hydroxylated monoclinic ZrO2 (-111) facet with 4.5 μ-OH groups per nm², surface Zr atom (bonded to 6 O, and to N of the adsorbate; 1.3 Å below the adsorbate-free surface's top heavy atom) beside the adsorbed product of the step O-H* + O-Hf(NEtMe)3* → (O)2Hf(NEtMe)2* + HNEtMe (earlier: Hf(NEtMe)4 binds at O-H and loses NEtMe as HNEtMe), surface coverage 0.75 nm⁻²; r2SCAN+rVV10 (remark: the product may have lower forms); distance from Zr to its nearest bonded O neighbour: 2.10 angstrom; largest bond length d(Zr–O): 2.22 angstrom; substrate–adsorbate bond distance d(Zr–N): 2.42 angstrom